* Mg5Sb2Te2 (No. 164): r2SCAN lightest principal electron mass 0.23 m₀, m*e along the heaviest axis 0.35 m₀, m*_DOS,e 0.47 m₀, energy separation to the next conduction band at the CBM 2.00 eV, smallest splitting between the lowest and next conduction bands near the conduction band minimum 1.71 eV, minimum eigenvalue of the hole effective-mass tensor 0.20 m₀